We ran optB88-vdW//rev-vdW-DF2 on H atom adsorbed on Rh(111) at a PF$_{3}$ precoverage of 3.0 nm⁻² (surface cell area 1.01 nm²) (remark: the same calculation in rev-vdW-DF2 missed its lab check on clean surfaces) and found that its formation energy E$_{f}$ with respect to gaseous H$_{2}$ is -0.44 eV and its adsorption energy difference from the bare surface (positive if weaker) is 0.01 eV.
We ran optB88-vdW//rev-vdW-DF2 on CHC(O)CHC adsorbed on Mo(110) (remark: the same calculation in rev-vdW-DF2 missed its lab check) and found that its E$_{form}$ (ref. CH$_{4}$(g), H$_{2}$O(g), H$_{2}$(g)) is 3.18 eV.
We ran r2SCAN+rVV10//rev-vdW-DF2 on CH2C(C)C(C)CH adsorbed on Ru(10-11) (remark: the same calculation in rev-vdW-DF2 missed its lab check) and found that its formation energy ΔE$_{f}$ with respect to gaseous CH$_{4}$ and H$_{2}$ is 6.11 eV.
When two H on one O site, (2H)_O, in amorphous InGaZnO$_{4}$ with a low density of 4.75 g/cm³ (mean across sites, E$_{F}$ at CBM, reservoirs ½O$_{2}$ and ½H$_{2}$) is calculated with r2SCAN meta-GGA (remark: a learned potential made the glass; not checked against measurements), the formation energy of the defect in the +2 charge state is 3.02 eV and the formation energy of the defect in the 0 charge state is 3.70 eV.
When NHN adsorbed on Ir(211) is calculated with optB88-vdW//rev-vdW-DF2 (remark: the same calculation in rev-vdW-DF2 missed its lab check), the formation energy ΔE$_{f}$ with respect to gaseous NH$_{3}$ and H$_{2}$ is 0.84 eV.
We ran optB88-vdW//rev-vdW-DF2 on CH3NH adsorbed on Al/Rh-terminated RhAl(110) (remark: the same calculation in rev-vdW-DF2 missed its lab check) and found that its E$_{form}$ (ref. CH$_{4}$(g), NH$_{3}$(g), H$_{2}$(g)) is 0.34 eV.